First-principles data

We ran HSE06 + transition-state theory with a kT/h prefactor on a regular Si-O bond near the interface of orthorhombic Hf0.5Zr0.5O2(100) on amorphous SiO2 (0.6 Å into the amorphous SiO2 from interface 1, total charge 0, reaction: among the atoms of Si-O + H2O, a step that breaks Hf-O, Hf-O and O-H and forms Hf-O and O-H) (remark: one path at one site in one model; a more direct path may be much lower; not checked against measurements) and found that its log10 of the zero-point-corrected forward rate per second (at 125 °C) is -9.5, its log10 of the zero-point-corrected forward rate per second (at 400 °C) is -0.1, its log10 of the zero-point-corrected reverse rate per second (at 125 °C) is 8.8 and its log10 of the zero-point-corrected reverse rate per second (at 400 °C) is 10.7.
When C6H5O⁻ binding to [In(H2O)6]³⁺ in water (giving [In(C6H5O)(H2O)5]²⁺ + H2O) (ligand, in any protonation state: phenolate) is calculated with LC-ωPBE-D3(BJ)/SMD//B3LYP-D4 with no outer waters (remark: the same calculation in ωB97M-V/SMD missed its lab check; the method's mean absolute error on like measurements is 8.8 log units), the log10 of the binding constant at 25 °C is 15.4.
When bulk SiGe (F-43m) in which 0.926% of the germanium sites are occupied by indium (impurity density 2.2×10²⁰ cm⁻³) (long-range-ordered alloy, regularly spaced neutral dopants, constrained to the pristine r2SCAN cell, no SO coupling) is calculated with TASK on r2SCAN geometries (remark: the same calculation in HSE06 missed its lab check), the computed change in the band gap (undoped host with as many holes in jellium) is 0.005 eV, the optical effective mass (undoped host with as many holes in jellium) is 0.264 m_e and the unscreened plasma energy (undoped host with as many holes in jellium) is 1.06 eV.
When an O vacancy near the interface in Hf0.5Zr0.5O2/SiO2/Si(001) (2.3 Å into the amorphous SiO2 from interface 3, the second interface of SiO2 with Hf0.5Zr0.5O2, at a site bonded to 2 Si, Fermi level at the VBM of Si, against O2 molecules) is calculated with HISS (remark: one site in one model; not converged with the cell's size; not checked against measurements), the formation energy (charge +1) is 6.85 eV.
We ran r2SCAN+rVV10 on the Ag monomer on monolayer WSe2 (remark: this method missed its lab check on barriers) and found that its hopping diffusion barrier in the easiest direction is 0.063 eV.
When the sodium barium oxide NaBa2O (space group Cmme, orthorhombic) (at the r2SCAN equilibrium geometry, lattice constants ordered a < c < b) is calculated with r2SCAN+SOC + Boltzmann transport with a constant mean free path (remark: the same calculation in r2SCAN missed its lab check; without dispersion, so weakly bound layers or chains may lie too far apart), the ordinary weak-field Hall coefficient at 295 K (negative if electron-like) (field along a) is 6.03 ×10⁻¹⁰ m³/C, the ordinary weak-field Hall coefficient at 295 K (negative if electron-like) (field along b) is -5.90 ×10⁻¹⁰ m³/C, the ordinary weak-field Hall coefficient at 295 K (negative if electron-like) (field along c) is -5.05 ×10⁻¹⁰ m³/C and the ordinary weak-field Hall coefficient at 295 K (negative if electron-like) (averaged over directions) is -1.64 ×10⁻¹⁰ m³/C.
When the gas-phase reaction AlMeCl2 + HF → AlMeFCl + HCl is calculated with transition-state theory on ωB97M-V//PBE0-D3(BJ) (remark: not checked against measurements; the saddle lies below the separated products; the reactants first form a complex; the barrier from the reactants' complex may be much higher; at the collision or kT/h limit), the log10 of the rate per molecule in s⁻¹ under 100 Pa of the co-reactant (200 °C) is 7.0.
We ran ωB97M-V with measured sublimation enthalpies on the reaction Ru(acac)2(CO)2(g) + 25 O3(g) → Ru(s) + 12 CO2(g) + 25 O2(g) + 7 H2O(g) (acac: acetylacetonate) (remark: this method missed its lab check) and found that its reaction enthalpy at 298 K is -101.43 eV.
When the gas-phase reaction ZrF4(OH2) → ZrF4 + H2O is calculated with PBE0-D3(BJ) (remark: not checked against measurements), the bond dissociation enthalpy at 298 K is 63.5 kJ/mol and the reaction entropy at 298 K and 1 bar is 116 J/(mol K).
When a single gas-phase pair of neutral C and Se atoms (lowest-energy state found, zero impact parameter, as a function of c.m. collision energy) is calculated with scalar-relativistic Hartree-Fock (remark: not checked against measurements), the distance of closest approach (at 1 eV) is 1.341 Å, the distance of closest approach (at 3 eV) is 1.299 Å, the distance of closest approach (at 10 eV) is 1.187 Å, the distance of closest approach (at 30 eV) is 1.027 Å, the distance of closest approach (at 100 eV) is 0.796 Å and the distance of closest approach (at 300 eV) is 0.568 Å.
When SiCl4 adsorbed on a-SiO2 (4.1 OH/nm²) (1.45 nm² supercell) is calculated with transition-state theory on r2SCAN+rVV10 (remark: not checked against measurements; one patch of a glass that a learned potential made; the reference surface relaxed to a lower form; the slab has a lower form), the Arrhenius activation energy of molecular desorption (250 °C) is 0.47 eV, the log10 of the prefactor of molecular desorption in s⁻¹ (250 °C) is 15.7, the log10 of the rate constant of molecular desorption in s⁻¹ (150 °C) is 10.1, the log10 of the rate constant of molecular desorption in s⁻¹ (250 °C) is 11.2, the log10 of the rate constant of molecular desorption in s⁻¹ (350 °C) is 11.9 and the log10 of the rate constant of molecular desorption in s⁻¹ (450 °C) is 12.4.
We ran ωB97X-D3(BJ) on gaseous SiF2Cl2⁺ (doublet, cation of: dichlorodifluorosilane) and found that its Hirshfeld charge on the Si atom is 0.67 e, its Hirshfeld charge on each F atom is -0.11 e, its Hirshfeld charge on each Cl atom is 0.27 e, its Hirshfeld spin population on the Si atom is 0.01, its Hirshfeld spin population on each F atom is 0.00 and its Hirshfeld spin population on each Cl atom is 0.49.
When the etch step (*Si)(*SiF)2SiF + MeOH(g) → (*Si)(*SiF)2Si(OCH3) + HF(g) (MeOH replacing F) on F-terminated Si(110) (one F per surface Si atom) (1.25 nm² surface cell) is calculated with r2SCAN+rVV10 (remark: its k-points omit Γ, so the gap may be too wide), the computed gap of the thin slab with its surface states (before the step) is 2.00 eV, the computed gap of the thin slab with its surface states (at the transition state) is 1.99 eV and the computed gap of the thin slab with its surface states (after the step, with any gaseous product gone) is 1.98 eV.
When randomly distributed substitutional Pd on Si sites in dipalladium silicide (Pd2Si) (space group P-62m, hexagonal) (3.2 defects per 100 lattice sites, i.e. 10% of the Si sublattice) is calculated with DFT-PBEsol (remark: many defects may have changed form on relaxing), the typical distance from Si to the nearest Si is 3.47 Å, the typical distance from Si to the nearest Pd is 2.39 Å and the typical distance from Pd to the nearest Pd is 2.76 Å.
We ran B3LYP-D4/C-PCM on the first intermediate in the aqueous cleavage of the Si-O bond of Si(OSi(OH)3)(OH)2-OSi(OH)3 (a cluster model of SiO2) by HF with H3O⁺ (3 further explicit waters, etchant at 1 mol/L, its parts already together, associative path; at this point: adduct) and found that its Si-O distance (bond to the leaving group) is 1.643 Å, its Si-F distance (new bond) is 1.705 Å and its angle between the new bond and the bond to the leaving group is 93 degrees.
When the gas-phase dissociation CH3CF2⁻ → CH3CF + F⁻ (parent molecule: 1,1-difluoroethyl radical) is calculated with ωB97M-V//ωB97X-D3(BJ) (remark: not checked against measurements), the dissociation energy at 0 K is 2.00 eV.